Simulation summary

crystal; system; theory; remark; ¹⁷O C_Q [MHz]
amorphous-phase InGaZnO4; "O atom (bonded to 1 In, 1 Ga and 1 Zn; 3.69 Å from the defect) at interstitial H (charge -1; as a hydroxyl; nearest metals Zn at 2.4 Å, Ga at 2.4 Å, Zn at 2.5 Å, In at 2.7 Å and In at 2.8 Å)"; LAK on r2SCAN geometries; "such values missed their lab check; a learned potential made the glass; metals trap two of the electrons, and in HSE06 such forms are almost never as stable as charge +1"; 4.67